At the DD-r²SCANH level, Mg2Cd3ZnSe6 (space group P-4m2) shows a computed bandgap of 2.76 eV.